Computed values

h-boron nitride, Mg–N complex (Mg_B–N_B) by PBE0 → ε(+2/+1) − E_v 0.63 eV, ε(+1/0) − E_v 2.24 eV, acceptor ionization energy (0/-1) 3.86 eV
magnesium telluromolybdate in #18, vacancy on the O sublattice (V_O), crystallographic site 4c, frac. coords. [0.15, 0.28, 0.57] by DFT-HSE06 → ε(+2/+1) − E_v 2.59 eV, E_c − ε(+2/+1) 1.60 eV, ε(+1/-2) − E_v 3.54 eV, E_c − ε(+1/-2) 0.65 eV
ScSbSe3 in R3m, Mg on Sc's site by r2SCAN+rVV10 with HSE06 band edges → acceptor ionization energy (0/-1) 0.01 eV, E_c − ε(0/-1) 1.23 eV
lutetium oxyorthosilicate in #14, O self-interstitial (O_i) by r2SCAN with HSE06 band edges (remark: further charges may be stable) → ε(0/-2) − E_v 2.47 eV, E_c − ε(0/-2) 3.88 eV
alpha-magnesium pyrovanadate, vacancy on the vanadium sublattice (v_V), site multiplicity 4, Wyckoff letter e, coordinates 0.36 0.74 0.03 by r2SCAN with HSE06 band edges (remark: further charges may be stable) → ε(+2/+1) − E_v 1.00 eV, E_c − ε(+2/+1) 3.78 eV, ε(+1/0) − E_v 1.02 eV, donor ionization energy (+1/0) 3.76 eV, acceptor ionization energy (0/-1) 3.14 eV, E_c − ε(0/-1) 1.64 eV
double perovskite Ba2ScSbO6, Mg-for-Sc substitution (Mg_Sc) by r2SCAN with HSE06 band edges (remark: further charges may be stable) → acceptor ionization energy (0/-1) 0.67 eV, E_c − ε(0/-1) 4.67 eV
Na3BP2 in P21/c, P vacancy, site 4e at 0.45 0.06 0.73 by r2SCAN with HSE06 band edges (remark: further charges may be stable) → ε(+1/0) − E_v 1.75 eV, donor ionization energy (+1/0) 0.86 eV, acceptor ionization energy (0/-1) 2.30 eV, E_c − ε(0/-1) 0.31 eV
tetragonal silver indium selenide, vacancy on the Se sublattice (V_Se) by DFT-HSE06 → ε(+2/0) − E_v 0.32 eV, E_c − ε(+2/0) 0.61 eV
Rb2Mg5As4 in #63, vacancy on the Mg sublattice (V_Mg), crystallographic site 4c, frac. coords. [0, 0.01, 0.25] by DFT-HSE06 → acceptor ionization energy (0/-1) 0.79 eV, E_c − ε(0/-1) 1.31 eV, ε(-1/-2) − E_v 0.93 eV, E_c − ε(-1/-2) 1.18 eV
monoclinic zirconium dioxide in #14, Hf–La complex (Hf_Zr–La_Zr) by DFT-HSE06 → acceptor ionization energy (0/-1) 0.76 eV, E_c − ε(0/-1) 4.44 eV
magnesium oxide in #225, Li–Sc complex (Li_Mg–Sc_Mg) by PBE0 (remark: at or just beyond a band edge in HSE06) → acceptor ionization energy (0/-1) 7.10 eV, E_c − ε(0/-1) 0.18 eV
perovskite CaZrS3 in Pnma, Ca on Zr's site by DD-RSH-CAM (remark: further charges may be stable) → ε(0/-2) − E_v 0.52 eV, E_c − ε(0/-2) 1.70 eV